DFT results

[DFT (PBEsol)] GaB4As3PSb (space group P1, triclinic): volume per atom = 15 A^3/atom
[PET-OMAD-S (machine-learned potential)] ordered W0.5Mo0.5Se3 (space group P3m1, trigonal): volume per atom = 30 A^3/atom